compound & space group & system & theory & distance from the Re atom to its nearest neighbour, N (charge +4) [Å] & displacement of the Re atom from the lattice site (charge +4) [Å] & distance from the Re atom to its nearest neighbour, N (charge +3) [Å] & displacement of the Re atom from the lattice site (charge +3) [Å] & distance from the Re atom to its nearest neighbour, N (charge +2) [Å] & displacement of the Re atom from the lattice site (charge +2) [Å] \\
\hline
ordered In$_{0.125}$Al$_{0.875}$N & Cm & Re atom occupying an In lattice site, chemically ordered alloy & HSE06 & 1.81 & 0.04 & 1.85 & 0.05 & 1.90 & 0.08 \\